Calculated properties

With LDA, we obtain for ordered Ti₂CoAl₁.₅Ga₁.₅ [No. 139] (remark: doubtful: it includes the strain energy of another functional's geometry) an E_mix (ref. Ti₂CoAl₃ and Ti₂CoGa₃, both P4/mmm) of -3.651 meV/atom. With PBEsol, we obtain for Ti4Co2Al5Ga [I4/mmm] an E_mix (ref. Ti₂CoAl₃ and Ti₂CoGa₃, both P4/mmm) of -21.85 meV/atom, a ν (Hill average) of 0.243, a longitudinal sound velocity vl (polycrystalline) of 7.074 km s⁻¹, a transverse elastic wave velocity in the polycrystal of 4.124 km s⁻¹ and a Debye temperature from elastic constants of 563.2 K.